* diamond-cubic Ge (Fd-3m), In on Ge's site next to interstitial F, at the measured lattice, charge 0, C1 but nearly Cs symmetry, atom: the defect's F, with 1 Ge and 1 In as neighbours: DFT (r2SCAN) (remark: the cell may be too small) bond angle Ge-F-In 132 degrees